First-principles data

At the HISS level, Os_{Si} in 4H-CSi (k configuration on the Si sublattice, M(q = +2) = 2 μ_B, M(q = +1) = 1 μ_B) (remark: such values missed their lab check) shows a vertical emission energy if radiative (electron capture at charge +2) of 2.95 eV, a vertical photoionization energy (electron release from charge +1) of 3.51 eV, a vertical emission energy if radiative (hole capture at charge +1) of 0.17 eV and a vertical photoionization energy (hole release from charge +2) of 0.74 eV.
According to rev-vdW-DF2 with HSE06 band edges, La on Mg's site in rutile MgF2 [P42/mnm] (with the pure elements as reservoirs) (remark: not converged with the cell's size; not checked against measurements) has a formation energy with Fermi level in mid gap of -0.57 eV and a most stable charge with Fermi level in mid gap of 1 e.
According to CCSD(T)//PBE0-D3(BJ), the gas-phase reaction P(NMe2)3 + HF → PF(NMe2)2 + HNMe2 (remark: not checked against measurements) has a reaction enthalpy at 298 K of -44.7 kJ/mol.
At the optB88-vdW//rev-vdW-DF2 level, the ligand dissociation Al(CH₃CH(CH₂)CH₃)2Br(ad) → Al(CH₃CH(CH₂)CH₃)Br(ad) + CH₃CH(CH₂)CH₃(ad) on Al₃Ti(110) (Al-terminated) (remark: this method puts whole depositions too far uphill) shows a reaction energy (each species adsorbed separately) of -0.28 eV.
At the B2GP-PLYP-D3(BJ)//ωB97X-D3(BJ) level, the dissociative (e,2e) ionization of gas-phase W(C₂H₄)(CO)₄ to CO⁺ and neutral W(C₂H₄)(CO)₃ (remark: not checked against measurements) shows a thermochemical threshold energy at 0 K of 16.04 eV.
According to DFT-r2SCAN, a single Cl-for-O substitution in an amorphous oxide with cation composition In:Ga:Zn = 1:1:2 (charge -1, as a chloride ion, with two electrons trapped near it, with Cl bonded to Zn at 2.24 Å, Zn at 2.36 Å, In at 2.64 Å) (remark: a learned potential made the glass) has a highest harmonic wavenumber of the defect's atoms, with the host held of 313 cm-1 and a Bader charge of that Cl of -0.67 e.
At the DFT-HSE06 level, Cr_W–H_ad complex in free-standing monolayer 2H-WSe₂ (remark: the same atoms are lower as another defect; not checked against measurements) shows a binding energy (positive if they attract) (between neutral defects) of 1.24 eV.
At the transition-state theory on r2SCAN+rVV10 level, the reaction O-H* + HfCpCl3 → O-Hf(C5H5)Cl2* + HCl (HfCpCl3 = trichloro(cyclopentadienyl)hafnium) at a full inhibitor layer of bis(dimethylamino)dimethylsilane (bound by SiMe2(NMe2)2 + H* → SiC4H12N* + C2H7N; 2.1 per nm²), less one molecule per cell, on a-SiO₂ with an OH site density of 4.1 sites/nm² (cell footprint 1.45 nm², gas pressure set to 10 Pa) (remark: not checked against measurements; one patch of a glass that a learned potential made; the reference layer relaxed to a lower form; the slab has a lower form; with estimated vibrations) shows a Arrhenius activation energy of the reaction from the adsorbed state (250 °C) of 0.61 eV, a log10 of the prefactor of the reaction from the adsorbed state in s⁻¹ (250 °C) of 12.6, a log10 of the rate constant of the reaction from the adsorbed state in s⁻¹ (250 °C) of 6.7, a log10 of the reverse rate constant in s⁻¹ (250 °C) of 9.0, a Arrhenius activation energy of desorption of the gaseous product (250 °C) of 0.22 eV and a log10 of the prefactor of desorption of the gaseous product in s⁻¹ (250 °C) of 14.5.
At the DFT-r2SCAN level, an In atom (neighbours O at 2.11, 2.13, 2.14, 2.17 and 2.30 Å; nearest metal In at 3.19 Å; 4.36 Å from the defect) at an O vacancy (charge +1; the missing O was bonded to 2 In and 1 Ga; nearest metals In at 1.7 Å, Ga at 2.0 Å, In at 2.3 Å, In at 3.0 Å and In at 3.4 Å) in amorphous mixed oxide of indium, gallium and zinc in the atomic proportions 3:1:1 (remark: not checked against measurements; a learned potential made the glass; it may ionize in a larger cell; this method's Ga and In couplings were 30 to 70% too small in two measured radicals; the isotropic part lacks core polarization; this form is never the stable one in HSE06) shows an isotropic ¹¹⁵In hyperfine coupling of 111 MHz, a principal ¹¹⁵In hyperfine value (smallest in size) of 109 MHz, a principal ¹¹⁵In hyperfine value (middle in size) of 109 MHz and a principal ¹¹⁵In hyperfine value (largest in size) of 116 MHz.
According to HSE06 on r2SCAN+rVV10 geometries, an anatase TiO₂ supercell of 8 formula units with 1 Ba and 2 Ta substituting for Ti (most stable configuration found, fully relaxed cell, P2 symmetry) (remark: not checked against measurements) has a calculated band gap of 3.4 eV.
According to harmonic transition-state theory on optB88-vdW//rev-vdW-DF2, the reaction CF3C(O)CC(O)CF(O)O* → CF3C(O)CC(O)CFO* + O* on Cu(111) (remark: the same calculation in rev-vdW-DF2 missed its lab check on barriers) has a log10 of the forward rate constant in s⁻¹ (200 °C) of 9.8, a log10 of the forward rate constant in s⁻¹ (300 °C) of 10.4, a log10 of the forward rate constant in s⁻¹ (400 °C) of 10.8 and a log10 of the backward rate constant in s⁻¹ (300 °C, per site at unit coverages) of 6.8.
At the r2SCAN+rVV10 level, an m-ZrO₂ (001) slab in vacuum (P21/c, 6 cation layers) (O → 2 F substitution, 1 per 27 Å² on each side) (remark: not checked against measurements) shows a surface stress along the cell's 5.13 Å edge (positive if tensile) of 1.23 N/m, a surface stress perpendicular to the cell's 5.13 Å edge (positive if tensile) of 0.59 N/m and a magnitude of the shear surface stress along the cell's 5.13 Å edge of 1.10 N/m.